{"compound": "YIn2Al2N5", "space_group": "Cm", "method": "RPBE", "theoretical bandgap [eV]": 1.33}
{"compound": "MgCdGe", "space_group": "I-4m2", "method": "PW91", "theoretical bandgap [eV]": 0.00}
{"compound": "SiO2", "space_group": "P6422", "system": "+1.6% biaxial strain in the (0001) plane", "experimental value": "unstrained SiO2 (quartz, P3121): band gap = 9.0 eV (approximate)", "method": "GW (G0W0 from PBEsol)", "theoretical bandgap [eV]": 8.63}
{"compound": "H4NF", "space_group": "P6_3mc", "system": "(0001) biaxial strain, ε = +0.5%", "method": "HSE06@PBE", "theoretical bandgap [eV]": 8.13}